Simulation summary

According to DFT-r2SCAN, a Ga atom (bonded to 4 O at 1.84 to 1.97 Å) in InGaZnO4 (amorphous, low density, 5.53 g/cm³) (defect-free, melt-quenched sample 5) (remark: such values missed their lab check; a learned potential made the glass) has a ⁷¹Ga quadrupole coupling C_Q (eQV_zz/h) of -23.5 MHz and an asymmetry ηQ of the quadrupole coupling tensor of 0.80.
At the HSE06 on r2SCAN geometries level, a Ga atom (neighbours O at 1.85, 1.86, 1.88 and 1.90 Å; nearest metal Ga at 2.77 Å; 3.15 Å from the defect) at an O vacancy (charge +2; the missing O was bonded to 3 Ga; nearest metals Ga at 2.1 Å, Ga at 2.6 Å, Ga at 2.7 Å, Ga at 3.1 Å and Ga at 3.4 Å) in amorphous InGaO_x (In/Ga = 1/5) (remark: such values missed their lab check; a learned potential made the glass; includes a lasting rearrangement of the glass; the sign means little, as η is near 1) shows a ⁷¹Ga quadrupole coupling C_Q (eQV_zz/h) of 11.0 MHz and an asymmetry ηQ of the quadrupole coupling tensor of 0.91.
At the HSE06 on r2SCAN geometries level, a Ga atom (bonded to 4 O; 3.14 Å from the defect) at an O vacancy (charge 0; the missing O was bonded to 2 In and 1 Ga; nearest metals Ga at 1.5 Å, In at 1.7 Å, In at 2.7 Å, Ga at 3.1 Å and Ga at 3.2 Å) in amorphous InGaO_x (In/Ga = 1/1) (remark: such values missed their lab check; a learned potential made the glass) shows a ⁷¹Ga quadrupole coupling C_Q (eQV_zz/h) of 11.8 MHz.
At the DFT-r2SCAN level, a Ga atom (bonded to 4 O; 2.98 Å from the defect) at interstitial H (charge -1; as a hydroxyl; nearest metals Ga at 2.3 Å, Zn at 2.5 Å, Ga at 2.8 Å, Zn at 2.8 Å and Ga at 2.9 Å) in amorphous In-Ga-Zn oxide (In:Ga:Zn = 1:3:2) (remark: such values missed their lab check; a learned potential made the glass; metals trap two of the electrons, and in HSE06 such forms are almost never as stable as charge +1) shows a ⁷¹Ga quadrupole coupling C_Q (eQV_zz/h) of 19.1 MHz and an asymmetry ηQ of the quadrupole coupling tensor of 0.21.
At the LAK on r2SCAN geometries level, a Ga atom (bonded to 4 O; 3.56 Å from the defect) at interstitial H (charge +1; as a hydroxyl; nearest metals Ga at 2.5 Å, Ga at 2.5 Å, Ga at 2.7 Å, Ga at 3.3 Å and Ga at 3.5 Å) in amorphous In-Ga oxide (In:Ga = 1:2) (remark: such values missed their lab check; a learned potential made the glass) shows a ⁷¹Ga quadrupole coupling C_Q (eQV_zz/h) of -11.4 MHz.
According to r2SCAN with semicore states, a Ga atom (bonded to 5 O at 1.88 to 2.08 Å) in amorphous In-Ga-Zn oxide (In:Ga:Zn = 2:3:1) (defect-free, quenched sample 1) (remark: such values missed their lab check; a learned potential made the glass) has a ⁷¹Ga quadrupole coupling C_Q (eQV_zz/h) of 18.2 MHz.
According to HSE06 on r2SCAN geometries, a Ga atom (bonded to 4 O; 3.00 Å from the defect) at an O vacancy (charge 0; the missing O was bonded to 2 In and 1 Ga; nearest metals Ga at 1.6 Å, In at 2.2 Å, In at 2.6 Å, Ga at 3.0 Å and In at 3.6 Å) in amorphous In-Ga oxide (In:Ga = 3:1) (remark: such values missed their lab check; a learned potential made the glass; the sign means little, as η is near 1) has a ⁷¹Ga quadrupole coupling C_Q (eQV_zz/h) of 11.3 MHz.